HfN6Ta3Ti2 (Pmm2) by rev-vdW-DF2 => density of states within about 0.4 eV of the Fermi level 0.422 states/eV per atom
beta-MoTe2 by LDA => density of states within about 0.4 eV of the Fermi level 0.349 states/eV per atom
pyrite-type FeSe2 by PBEsol (remark: doubtful) => density of states within about 0.4 eV of the Fermi level 0.181 states/eV per atom
N3Ta2Zr (C2/m), under an applied pressure of 10 GPa by WC => density of states within about 0.4 eV of the Fermi level 0.374 states/eV per atom
Fe4MnNb (P-6m2) by PBEsol (remark: doubtful: the average over energy may be far from the value at the Fermi level itself, and can even change the other way) => density of states within about 0.4 eV of the Fermi level 1.280 states/eV per atom
Nb2O8TiV (C2/m), +4.5% [010]/[001] shear strain by r²SCAN+rVV10 => density of states within about 0.4 eV of the Fermi level 0.332 states/eV per atom, spin polarisation near the Fermi level 59.01 %, largest spin moment on one atom 1.921 μB
HfS8Ti2W (P-6m2) by r2SCAN (remark: doubtful: the average over energy may be far from the value at the Fermi level itself, and can even change the other way) => density of states within about 0.4 eV of the Fermi level 0.167 states/eV per atom
Se7Ta2TeW2 (P3m1) by LDA => density of states within about 0.4 eV of the Fermi level 0.393 states/eV per atom
SSiTa2 (Amm2) by PBEsol => density of states within about 0.4 eV of the Fermi level 0.598 states/eV per atom
Fe2Ni9Pt (P4/mmm), +1% isotropic strain within the (001) plane by vdW-DF-C09 => density of states within about 0.4 eV of the Fermi level 1.066 states/eV per atom, spin polarisation near the Fermi level -49.58 %, largest spin moment on one atom 2.735 μB
Zr2WVO8 (Cmmm), -1% biaxial strain in the (001) plane by r2SCAN => density of states within about 0.4 eV of the Fermi level 0.313 states/eV per atom, spin polarisation near the Fermi level 70.22 %, largest spin moment on one atom 1.909 μB, energy relative to the unstrained cell 2.693 meV/atom, mean in-plane stress, positive in tension -3.492 GPa
Hf3Te10V2 (P-3m1) by LDA (remark: doubtful: the average over energy may be far from the value at the Fermi level itself, and can even change the other way) => density of states within about 0.4 eV of the Fermi level 0.576 states/eV per atom
Li3Cu4NbO8 (C2/m), +2.4% uniaxial strain along [001] by PBEsol => density of states within about 0.4 eV of the Fermi level 0.253 states/eV per atom, spin polarisation near the Fermi level 4.54 %, largest spin moment on one atom 0.528 μB, energy relative to the unstrained cell 2.372 meV/atom, uniaxial stress, positive in tension 3.394 GPa
Co2Li3NiO6 (C2/m), +1.6% isotropic strain within the (001) plane by PBEsol => density of states within about 0.4 eV of the Fermi level 0.440 states/eV per atom, spin polarisation near the Fermi level 37.93 %, largest spin moment on one atom 0.836 μB, energy relative to the unstrained cell 3.150 meV/atom, mean in-plane stress, positive in tension 4.197 GPa
CGe3Si2Ta2 (Cmm2), lattice parameters set to Pb2Si2CGe3 values by PBE => density of states within about 0.4 eV of the Fermi level 0.569 states/eV per atom
CuMo9PtTi (P4mm), lattice parameters set to Mo9PtNiCu values by PBE => density of states within about 0.4 eV of the Fermi level 0.872 states/eV per atom